Calculated properties

tungsten in Im-3m, substitutional Pb dopant by r²SCAN + defect scattering theory (remark: spin-orbit coupling would change it) -> dilute-limit defect resistivity per at.% 10.5 μΩ cm per at.%
CoSi2 in Fm-3m, Cl on Co's site by r²SCAN + defect scattering theory (remark: not checked against measurements) -> dilute-limit defect resistivity per at.% 15.6 μΩ cm per at.%
Mo5Si3 in I4/mcm, off-center N on Si's site, the 8h Si site by r²SCAN + defect scattering theory (remark: not checked against measurements) -> isotropic average of the dilute-limit defect resistivity per at.% 42.0 μΩ cm per at.%, specific residual resistivity along the a axis (dilute limit) 39.0 μΩ cm per at.%, out-of-plane (c-axis) residual resistivity per at.%, dilute limit 48.0 μΩ cm per at.%
nickel monoaluminide in Pm-3m, substitutional C (C_Ni) in the off-centre configuration by r²SCAN + defect scattering theory (remark: not checked against measurements) -> dilute-limit defect resistivity per at.% 13.0 μΩ cm per at.%
niobium trialuminide in I4/mmm, Mg dopant on an Al site, Al site, Wyckoff position 4d, Al3Ti-type (D0_22) by r²SCAN + defect scattering theory (remark: not checked against measurements; only the initial slope, as a whole at.% may add far less; may not be converged with the cell's size) -> isotropic average of the dilute-limit defect resistivity per at.% 19.0 μΩ cm per at.%, specific residual resistivity along the a axis (dilute limit) 13.6 μΩ cm per at.%, out-of-plane (c-axis) residual resistivity per at.%, dilute limit 29.8 μΩ cm per at.%
Zr4Al3 in P6/mmm, interstitial Al by r²SCAN + defect scattering theory (remark: not checked against measurements; a host atom left its site as it relaxed) -> isotropic average of the dilute-limit defect resistivity per at.% 47.9 μΩ cm per at.%, specific residual resistivity along the a axis (dilute limit) 56.9 μΩ cm per at.%, out-of-plane (c-axis) residual resistivity per at.%, dilute limit 30.0 μΩ cm per at.%
iridium in Fm-3m, substitutional Sc dopant by r²SCAN + defect scattering theory (remark: spin-orbit coupling would change it) -> dilute-limit defect resistivity per at.% 3.33 μΩ cm per at.%
trimolybdenum silicide in Pm-3n, W dopant on a Mo site by PBEsol + defect scattering theory (remark: not checked against measurements; spin-orbit coupling would change it) -> dilute-limit defect resistivity per at.% 0.116 μΩ cm per at.%